Formula	Symmetry	Case	Method	Ionization energy [eV]
Pb2Sn2SSe3 (110) surface	P4mm	thickness t = 6.0 Å	LDA	4.43
CdSnSb2 (110) surface	I-42d	thickness t = 13.8 Å	HSE06	4.90
CaZnSn	Pnma	(001) surface, 4.0 Å film	PBEsol	2.94
Zr2N2O (100) surface	I4/mmm	thickness t = 10.0 Å	r2SCAN+rVV10	4.83
In2AlNAs2 (100) surface	I-4m2	thickness t = 7.9 Å	HSEsol	5.07
VNICl3	P-1	isolated sheet, 1L	rev-vdW-DF2	6.60
Ti2HgBr4	C2/m	(010) surface, 6.9 Å film	HISS	5.01
Na2Cu2ZrS4 (001) surface	C2/m	thickness t = 13.0 Å	vdW-DF-cx	2.84